Simulation summary

hydroxylated α-cristobalite SiO2(101) (single silanols, 4.9 OH/nm²), band of the O-H stretch of weakly hydrogen-bonded OH bonded to Si (the highest in wavenumber of 3 such; one mode per cell) at the reacting site after the step O-H* + HfI4 → O-HfI3* + HI, in-plane cell area of 1.6 nm² / DFT (PBEsol) (remark: not checked against measurements; the product may have lower forms; rough, from few k-points) / infrared band strength per cell, summed over the two in-plane axes 450 km/mol